Computed values

formula & case & theory & remark & shift of the electron barrier (positive if the effective work function rises) [eV] \\
\hline
V_O defect in a stack of m-HfO2(010) sandwiched between TiN(001) electrodes, with added O at an areal density of 7.5 nm⁻² & 1.6 Å from the electrode's outer plane at interface 1, at a site bonded to 1 Hf + 1 Ti, 9.4×10¹³ per cm² & HSE & one site in one model; only metastable here; only its sign was checked against measurements & -0.22 \\
N on O's site in a stack of amorphous HfO2 and amorphous SiO2 between TiN(001) electrodes with 1.7 more O per nm² & 2.0 Å from the electrode's outer plane at interface 1 (with the amorphous HfO2), at a site bonded to 2 Hf + 1 Ti, 8.6×10¹³ per cm² & LAK & one site in one model; only its sign was checked against measurements & 0.05 \\
substitutional carbon on the oxygen site in an orthorhombic Hf0.5Zr0.5O2 capacitor with TiN(111) top and bottom electrodes & 1.4 Å from the electrode's outer plane at interface 1, at a site bonded to 3 Ti + 1 Zr, 6.3×10¹³ per cm² & LAK & one site in one model; the defect moves or rebonds away from this site; the oxide holds a little charge at the Fermi level; only its sign was checked against measurements & -0.01 \\
substitutional O on the N site in the TaN(001)/m-HfO2(001)/TaN(001) metal–insulator–metal stack & 4.3 Å inside the electrode from interface 1, at a site bonded to 6 Ta, 7.5×10¹³ per cm² & GGA-PBEsol & one site in one model; includes a wider rearrangement of the stack; only its sign was checked against measurements & -0.01 \\